crystal & functional & remark & Eb of the adatom relative to the free atom (negative = bound) [eV] \\
\hline
a single W adatom on one layer of pseudomorphic Pd on Cu(100) & RPBE & the same calculation in r2SCAN+rVV10 missed its lab check on metal adatoms; the adatom is metastable, as it's lower once it enters or rearranges the surface; the adatom is partly embedded, or the surface buckles under it; the added element's arrangement is assumed & -4.698 \\
a single W adatom on Ta(110) with Ge in a quarter of its top layer & r2SCAN+rVV10 & this method missed its lab check on metal adatoms; the adatom is metastable, as it's lower once it enters or rearranges the surface; the clean slab's structure differs between functionals; the added element's arrangement is assumed & -6.531 \\
single Au atom adsorbed on Pt(100) & r2SCAN+rVV10 & this method missed its lab check on metal adatoms & -4.002 \\